- 4H-SiC (space group P6$_{3}$mc), defect pair of Si-site Sc and C-site Cl, 4H polytype, charge +1, spin 1/2, on the quasi-cubic site of C and the quasi-cubic site of Si, about Cs symmetry, nucleus: Si with 3 C at 1.83 to 1.84 Å, 1 Cl at 2.53 Å and 2 Si at 2.60 to 2.61 Å, with the most spin: r²SCAN on HSE06 geometries Voronoi spin population of the atom 0.358 electrons
- O vacancy decorated with 2 H atoms near the amorphous La$_{2}$O$_{3}$/amorphous SiO$_{2}$ interface, 6.0 angstroms inside the SiO$_{2}$ (amorphous) from interface 1: HISS (remark: one site in one model; a metastable level in HSE06; the passivant doesn't stay bonded at the defect; the same calculation in HSE06 missed its lab check) (+2/+1) charge transition level above the VBM of amorphous La$_{2}$O$_{3}$ 2.75 eV
- (001) facet of monoclinic HfO$_{2}$ hydroxylated to 7.6 bridging OH sites per nm², band of the O-H stretch of weakly hydrogen-bonded OH bonded to two Hf (one mode per cell) at the reacting site before the step O-H* + O-MoO2Cl* → (O)2MoO2* + HCl (earlier: MoO2Cl2 binds at O-H and loses Cl as HCl), simulation cell of 1.1 nm²: rev-vdW-DF2 (remark: such values missed their lab check in r2SCAN+rVV10) harmonic frequency ω 3602 1/cm
- amorphous In-Ga oxide (In:Ga = 1:5), In atom (bonded to 6 O; 3.71 Å from the defect) at interstitial H (charge -1; as H on metal; nearest metals Ga at 1.6 Å, Ga at 1.9 Å, Ga at 2.6 Å, Ga at 2.9 Å and Ga at 3.0 Å): DFT (r2SCAN) (remark: such values missed their lab check, which had only other elements; a learned potential made the glass; usually not the lowest form at this charge; the sign means little, as η is near 1) C_Q (e²qQ/h) of ¹¹⁵In -267 MHz, electric-field-gradient (EFG) asymmetry η 0.92
- the reaction Mo(PF3)* → Mo* + PF3* on Mo/Si-terminated tetragonal MoSi2(110): r²SCAN+rVV10//rev-vdW-DF2 (remark: the same calculation in rev-vdW-DF2 missed its lab check; a ligand is bound by another atom than usual; the saddle has no imaginary mode on a rigid slab) forward barrier E$_{a}$,fwd, referenced to the adsorbed reactant 0.18 eV
- borosilicate glass (Si$_{30}$B$_{8}$O$_{72}$ model, Si:B = 15:4), reaction B-O + HCl → B-Cl + H-O of one molecule with one B-O bond, minimum encountered when sampling such bonds: r²SCAN+rVV10 (remark: barely checked against measurements; the glass is a bond-switching model; probably about 0.2 eV too low, to judge by coupled cluster on molecules; the attacked bond doesn't fully break) transition-state energy relative to the gas-phase molecule and pristine glass 0.42 eV
- amorphous In-Zn-O with In:Zn = 1:3, O atom (neighbours Zn at 1.99 Å (which has 3 O), Zn at 2.06 Å (4 O), In at 2.12 Å (5 O), In at 2.19 Å (6 O); 2.0 Å from the defect) at an O vacancy (charge 0; the missing O was bonded to 3 In and 1 Zn; nearest metals In at 1.8 Å, In at 2.0 Å, Zn at 2.5 Å, In at 2.7 Å and In at 3.5 Å): DFT (r2SCAN) (remark: not checked against measurements; a learned potential made the glass; it may ionize in a larger cell; with the core hole its sign may differ) initial-state oxygen 1s core-electron binding energy minus its mean value in the film without defects 0.28 eV, initial-state O 1s core-level binding energy shift relative to the same atom in the defect-free structure 0.53 eV
- amorphous indium gallium zinc oxide with an atomic ratio of In:Ga:Zn = 2:1:3, O atom (bonded to 1 In, 1 Ga and 1 Zn at 1.80 to 2.09 Å), quenched structure 5, no defects: HSE06 on r²SCAN geometries (remark: such values missed their lab check; a learned potential made the glass) ¹⁷O NMR quadrupolar coupling parameter C_Q 5.25 MHz